Computed values

SrGe4O9 [P321, #150]
functional: DFT-r2SCAN
largest Pockels coefficient: 0.67 pm/V
largest n3r: 3.83 pm/V
largest n3r over the permittivity along the field: 0.35 pm/V

SiP2Se6 [R3], holes
functional: HSE06 + spin-orbit coupling
Seebeck coefficient at 600 K (doping 1e+18 per cm³): 779 μV/K
Seebeck coefficient at 600 K (doping 1e+19 per cm³): 581 μV/K
Seebeck coefficient at 600 K (doping 1e+20 per cm³): 383 μV/K
Seebeck coefficient at 600 K (doping 1e+21 per cm³): 188 μV/K

Nd2HgO4 [C2/m], at 300 K
functional: DFT-r2SCAN
lattice thermal conductivity: 5.9 W/(m K)
isotopically pure lattice thermal conductivity: 5.9 W/(m K)
lattice thermal conductivity in 100 nm grains: 3.3 W/(m K)
lattice thermal diffusivity: 2.8 mm²/s
isochoric heat capacity: 2.08 MJ/(m³ K)
heat capacity weighted anharmonic linewidth percent of frequency: 2.2

Mg3CrN4 [Pmn2_1, #31]
functional: DFT-r2SCAN
remark: signs depend on the cell's orientation
piezoelectric stress coefficient (e15): 0.22 C/m²
piezoelectric stress coefficient (e24): 0.37 C/m²
piezoelectric stress coefficient (e31): 0.65 C/m²
piezoelectric stress coefficient (e32): 0.50 C/m²
piezoelectric stress coefficient (e33): -1.24 C/m²